Simulation summary

Calculations on amorphous germanium-arsenic-selenium (41 at.% Ge, 21 at.% As and 38 at.% Se) with r²SCAN with HSE06's shift (remark: a learned potential made the glass; this method failed a lab check: Tauc gap, between like materials) yield a calculated optical gap E_opt from Tauc extrapolation of 0.897 eV.